Simulation summary

compound & space group & functional & result \\
\hline
Pb2PtNpO6 & C2/m & r2SCAN & electron density of states mass 4.8 m_e; effective density of conduction states at 300 K 2.6e+20 per cm³; distance to the next conduction band of its spin 0.22 eV; hole mass 2.2 m_e; hole density of states mass 3.5 m_e; effective density of valence states at 300 K 1.6e+20 per cm³ \\
MnCoPtZn & F-43m & r2SCAN & states at the Fermi level per eV per atom of its element (Mn 3d) 0.28; states at the Fermi level per eV per atom of its element (Co 3d) 0.31; states at the Fermi level per eV per atom of its element (Pt 5d) 0.17; states at the Fermi level per eV per atom of its element (Zn 3d) 0.009 \\
Ta$_{5}$Nb$_{4}$Pd & P4/mmm & r2SCAN & states at the Fermi level 1.03 per eV per atom \\
Ta2Pt9In & P4/mmm & r2SCAN & quadrupole coupling size (In) 62.9 MHz; highest NQR line (In) 10.5 MHz \\
LiRaGaF6 & P312 & r2SCAN & field gradient Vzz (Li) 0.00 ×10²¹ V/m²; field gradient Vzz (Ra) -22.4 ×10²¹ V/m²; field gradient's asymmetry (Ra) 0.00; field gradient Vzz (Ga) -0.48 ×10²¹ V/m²; field gradient's asymmetry (Ga) 0.00; quadrupole coupling size (Ga) 1.98 MHz \\
Sc$_{4}$SnCSb & Cmcm & r2SCAN & unscreened plasma energy of free electrons 2.16 eV; least unscreened plasma energy over polarisations 2.08 eV; lowest plasmon 15.19 eV; sunlight absorbed by an opaque piece 56 %; daylight through a 10 nm film 30 %; width of hyperbolic range 0.00 eV \\
BaAsS$_{2}$ & C2 & r2SCAN+rVV10 & field gradient Vzz (Ba) -8.66 ×10²¹ V/m²; field gradient's asymmetry (Ba) 0.78; quadrupole coupling size (Ba) 49.4 MHz; highest NQR line (Ba) 27.1 MHz; field gradient Vzz (As) -19.7 ×10²¹ V/m²; field gradient's asymmetry (As) 0.46 \\
K$_{8}$BaSe$_{6}$ & I-42m & r2SCAN+rVV10 & nearest neighbours (Se–Se) 2.80 Å; nearest neighbours (Ba–Se) 3.15 Å; nearest neighbours (K–Se) 3.33 Å \\